At the binary-encounter-Bethe (BEB) theory on Hartree-Fock orbitals with an ωB97M-V threshold level, gaseous TiCl2(OMe)2 (name: dichlorodimethoxotitanium) (remark: not checked against measurements; Hartree-Fock's electronic state may differ from DFT's) shows a total electron-impact ionization cross section at 100 eV of 16.8 Å², a total electron-impact ionization cross section at 200 eV of 13.7 Å², a total electron-impact ionization cross section at 500 eV of 8.23 Å² and a total electron-impact ionization cross section at 1000 eV of 5.03 Å².
According to r2SCAN+rVV10//rev-vdW-DF2, the MoO₂(C₂H₅)F + H → MoO₂F + C₂H₆ reaction with all species adsorbed on Mo(110) (remark: the same calculation in rev-vdW-DF2 missed its lab check; the saddle is only one stage's, and another may be higher; DFT didn't follow the whole path) has an activation barrier from reactants adsorbed at infinite separation of 0.77 eV.
At the harmonic transition-state theory on rev-vdW-DF2 level, the reaction Me-amd* + O* → CH3NC(CH3)NCH2* + OH* on Ru(10-15) (Me-amd: N,N'-dimethylacetamidinate) (remark: this method missed its lab check on barriers) shows a log10 of the site-normalized forward rate constant in s⁻¹ at unit coverages, 200 °C of -3.4, a log10 of the site-normalized forward rate constant in s⁻¹ at unit coverages, 300 °C of -0.7, a log10 of the site-normalized forward rate constant in s⁻¹ at unit coverages, 400 °C of 1.3 and a log10 of the reverse rate coefficient in s⁻¹ per surface site at 300 °C, for unit coverages of the reacting species of 0.9.
According to optB88-vdW//rev-vdW-DF2, breakdown of SiCl₂CH₃ already adsorbed on Co/Si-terminated CoSi(100) into CH₃* and SiCl₂* (remark: not checked against measurements) has a reaction energy relative to isolated adsorbed species, without coadsorbate interactions of 0.55 eV.